We ran ωB97M-V//ωB97X-D3(BJ) on gaseous AlCl3(NHMe2) (name: trichloro(dimethylamine)aluminium) (remark: the ion is at best metastable) and found that its Al(3s) character of the attached electron's orbital at the anion's equilibrium geometry is 38 %, its Al(3p) character of the attached electron's orbital at the anion's equilibrium geometry is 26 %, its Cl(3p) character of the attached electron's orbital at the anion's equilibrium geometry is 24 %, its weight of the relaxed anion's excess-electron orbital outside the span of the occupied free-atom shells is 9 % and its r<sub>rms</sub> of the extra electron's orbital in the relaxed anion is 2.2 Å.

We ran r2SCAN on Co substituting for Al at the (101)[010] symmetric tilt grain boundary in θ-CuAl2 (1.08 solute atoms per nm²) (remark: a lower structure of the clean boundary exists; the functionals differ on the solute's moment) and found that its Co dopant magnetic moment is 0.42 Bohr magnetons.

When CH3CHCHC adsorbed on Ru/Si-terminated CsCl-type RuSi(110) is calculated with rev-vdW-DF2, the shortest interfacial C–Si bond, adsorbate C to surface Si is 1.83 Å, the shortest interfacial C–Ru bond, adsorbate C to surface Ru is 2.06 Å, the d<sub>max</sub>(C-C) within the adsorbate is 1.50 Å and the longest C-H bond length in the adsorbate is 1.10 Å.

We ran DD-PBE0 on HSE06 geometries on a defect pair of nitrogen replacing oxygen and a zinc antisite on the gallium site in IGZO (InGaZnO<sub>4</sub>) in P2/m, No. 10 (Ga and Zn ordered in rows, charge +3, spin 1/2, on the O site with 1 Ga and 3 In at a mean 2.15 Å, about C1 symmetry, nucleus: N with 2 O at 1.34 to 1.35 Å and 1 In at 2.28 Å, part of the defect and with the most spin) and found that its isotropic hyperfine parameter A<sub>iso</sub> of ¹⁴N is 41.8 MHz, its nitrogen-14 anisotropic hyperfine parameter (A∥ − a)/2 is 38.5 MHz, its quadrupolar coupling constant C<sub>Q</sub> for nitrogen-14 is 4.79 MHz and its site spin magnetisation (Voronoi-cell integration) is 0.625 electrons.

When an O atom (bonded to 3 In and 1 Ga; 2.85 Å from the defect) at interstitial H (charge -1; as H on metal; nearest metals Ga at 1.7 Å, In at 2.0 Å, Ga at 3.3 Å, In at 3.3 Å and In at 3.4 Å) in amorphous oxide of In and Ga in the atomic ratio 1:1 is calculated with r2SCAN (remark: not checked against measurements; a learned potential made the glass; usually not the lowest form at this charge; without the cell's charged background, about 0.2 eV higher per unit of positive charge; with the core hole its sign may differ), the initial-state contribution to the O 1s binding energy shift from the average over O atoms in the defect-free film is 0.25 eV and the change in the atom's initial-state O 1s binding energy on introducing the defect is -0.16 eV.

We ran PBEsol (partly with r²SCAN force constants) + T-matrix and Boltzmann transport on arsenic replacing oxygen in wurtzite zinc oxide (neutral, 1 unpaired electron, 1e20 defects/cm³) (remark: the same calculation in r2SCAN missed its lab check; leaves out scattering by the defect's spin or reorientation; sensitive to a small gap between the defect's levels) and found that its average defect scattering rate of 1.5 THz phonons from the force-constant difference alone is 41 ns⁻¹, its average defect scattering rate of 2 THz phonons from the force-constant difference alone is 160 ns⁻¹, its average defect scattering rate of 3 THz phonons from the force-constant difference alone is 68 ns⁻¹ and its average defect scattering rate of 4 THz phonons from the force-constant difference alone is 61 ns⁻¹.

We ran binary-encounter-Bethe (BEB) theory on Hartree-Fock orbitals with an ωB97M-V threshold on gaseous Mo(PhEt)(CO)2 (name: dicarbonyl(ethylbenzene)molybdenum) (remark: not checked against measurements; Hartree-Fock's electronic state may differ from DFT's) and found that its Maxwellian electron-impact ionization rate coefficient at T<sub>e</sub> = 2 eV is 2e-15 m³/s, its Maxwellian electron-impact ionization rate coefficient at T<sub>e</sub> = 3 eV is 1e-14 m³/s, its Maxwellian electron-impact ionization rate coefficient at T<sub>e</sub> = 5 eV is 4.8e-14 m³/s and its Maxwellian electron-impact ionization rate coefficient at T<sub>e</sub> = 10 eV is 2.1e-13 m³/s.

When the aqueous species MoO<sub>2</sub>(PO<sub>4</sub>)(OH)(H<sub>2</sub>O)²⁻ (distorted octahedral, singlet, ligand bound by 2 phosphoryl O; ligand, in any protonation state: phosphate) is calculated with ωB97M-V/SMD//B3LYP-D4 with no outer waters, the HOMO energy level (E<sub>HOMO</sub>) is -9.658 eV, the E<sub>LUMO</sub> (possibly a diffuse state) is 0.465 eV, the Gibbs energy of solvation in a continuum solvent is -838.7 kJ mol⁻¹ and the dipole moment (origin at the center of mass) is 11.27 D.

We ran transition-state theory on rev-vdW-DF2//r²SCAN+rVV10 on Mo(CO)6 adsorbed on a full inhibitor layer of benzenethiol (bound by PhSH + OH* → C6H5S* + H2O; 2.7 per nm²) on a-Al<sub>2</sub>O<sub>3</sub> (7.2 OH/nm²) (1.11 nm² cell, gas at 10 Pa) (remark: not checked against measurements; one patch of a glass that a learned potential made; the slab has a lower form; with estimated vibrations) and found that its log10 of the equilibrium fractional coverage of the molecular (non-dissociated) precursor state at 250 °C, ignoring its reactions is -6.1.

We ran ωB97M-V//r²SCAN+rVV10 on the reaction La(OCH3)* + F* + Si(CH3)3(OCH3)(g) → La(OCH3)2* + SiF(CH3)3(g) at a top La atom (originally bonded to 9 F) on LaF<sub>3</sub> (0001) (1.33 nm² cell) (remark: not checked against measurements) and found that its ΔE<sub>uptake</sub> of the ligand is 0.00 eV.

When an isolated pair of neutral Co and Cs atoms (lowest electronic state found, relative to the separate atoms) is calculated with scalar-relativistic r²SCAN (remark: not checked against measurements; r2SCAN's free Co atom has a configuration that isn't the lowest in CCSD(T)), the interatomic potential at 1 Å is 151.2 eV, the interatomic potential at 1.1 Å is 93.30 eV, the interatomic potential at 1.2 Å is 58.38 eV, the interatomic potential at 1.3 Å is 36.74 eV, the interatomic potential at 1.4 Å is 23.06 eV and the interatomic potential at 1.5 Å is 14.32 eV.

When a Si atom (bonded to 4 C at 1.70 to 1.89 Å; bonded to the added C; 5.0 Å into the 4H-SiC from the interface) at interstitial C (charge -2; 6.5 Å into the 4H-SiC from the interface) in a stack of SiO<sub>2</sub> layer on the 4H-SiC(11-20) surface is calculated with HSE06 (remark: one small model of the interface), the ground-state IAO charge of Si is 1.03 e.